DFT results

crystal	symmetry	functional	calculated band-gap energy [eV]
Sc4Pd2AuZn	R-3m	r²SCAN	0.0